First-principles data

reaction BrNO(g) + e⁻ → NO⁺(g) + Br⁻(g) + e⁻
functional: ωB97M-V//ωB97X-D3(BJ)
remark: not checked against measurements
thermochemical threshold energy at 0 K: 7.10 eV

dissociative ionization of gaseous MoF₃(NH₂) by electron impact to give MoF₃ + NH₂⁺ + 2 e⁻
functional: r2SCAN-D4//ωB97X-D3(BJ)
remark: not checked against measurements
thermochemical threshold energy at 0 K: 14.02 eV

gas-phase dissociative ionization e⁻ + Ta(NEt)F3 → TaF3⁺ + NEt + 2 e⁻
functional: r2SCAN-D4//ωB97X-D3(BJ)
remark: not checked against measurements
thermochemical threshold energy at 0 K: 13.83 eV

gas-phase dissociative ionization e⁻ + imidazole → C3H3N2 (SMILES C1=CN=C[N]1) + H⁺ + 2 e⁻
functional: B2GP-PLYP-D3(BJ)//ωB97X-D3(BJ)
remark: this method's mean absolute error is over its lab check's limit
thermochemical threshold energy at 0 K: 17.66 eV

gas-phase dissociative electron attachment e⁻ + SiF2(NMe2) → SiF2⁻ + NMe2
functional: B2GP-PLYP-D3(BJ)//ωB97X-D3(BJ)
remark: not checked against measurements
thermochemical threshold energy at 0 K: 1.84 eV

the gas-phase dissociative electron attachment e⁻ + SiH3(NEtMe) → SiH3 + NEtMe⁻
functional: B2GP-PLYP-D3(BJ)//ωB97X-D3(BJ)
remark: not checked against measurements
thermochemical threshold energy at 0 K: 3.19 eV

the gas-phase dissociative electron attachment e⁻ + ReO2F2 → ReO2F + F⁻
functional: ωB97M-V//ωB97X-D3(BJ)
remark: not checked against measurements
thermochemical threshold energy at 0 K: 0.85 eV

the gas-phase dissociative electron attachment e⁻ + As(NMe2)2 → As(NMe2) + NMe2⁻
functional: B2GP-PLYP-D3(BJ)//ωB97X-D3(BJ)
remark: not checked against measurements; a ground state's spin is unsure
thermochemical threshold energy at 0 K: 1.88 eV

gas-phase dissociative ionization e⁻ + MoCpBr2 → MoBr2 + Cp⁺ + 2 e⁻
functional: ωB97M-V//ωB97X-D3(BJ)
remark: not checked against measurements
thermochemical threshold energy at 0 K: 12.16 eV

the gas-phase dissociative ionization e⁻ + Ta(NEt)F3 → TaF3 + NEt⁺ (rearranged) + 2 e⁻
functional: PBE0-D3(BJ)//ωB97X-D3(BJ)
remark: not checked against measurements
thermochemical threshold energy at 0 K: 12.68 eV

non-resonant production of the fragment ion pair Ge⁺ + NH₂⁻ by electron impact on gaseous Ge(NH₂)
functional: r2SCAN-D4//ωB97X-D3(BJ)
remark: not checked against measurements
thermochemical threshold energy at 0 K: 11.03 eV

gas-phase dissociative ionization e⁻ + InMe(NH3) → InMe⁺ + NH3 + 2 e⁻
functional: PBE0-D3(BJ)//ωB97X-D3(BJ)
remark: not checked against measurements
thermochemical threshold energy at 0 K: 7.63 eV

electron-impact fragmentation of HfCl₃(OAc) gas into the positive ion HfCl₃⁺ and the negative ion OAc⁻
functional: PBE0-D3(BJ)//ωB97X-D3(BJ)
remark: not checked against measurements
thermochemical threshold energy at 0 K: 10.19 eV

dissociative electron attachment to gas-phase GeClI yielding I⁻ and GeCl
functional: CCSD(T)//ωB97X-D3(BJ)
remark: not checked against measurements
thermochemical threshold energy at 0 K: -0.25 eV

non-resonant production of the fragment ion pair Mo⁺ + NH₂⁻ by electron impact on gaseous Mo(NH₂)
functional: B2GP-PLYP-D3(BJ)//ωB97X-D3(BJ)
remark: not checked against measurements; a structure keeps a stray imaginary mode
thermochemical threshold energy at 0 K: 9.10 eV

gas-phase dissociative ionization e⁻ + BCl(NMe2)2 → BCl(NMe2)⁺ + NMe2 + 2 e⁻
functional: PBE0-D3(BJ)//ωB97X-D3(BJ)
remark: not checked against measurements
thermochemical threshold energy at 0 K: 11.06 eV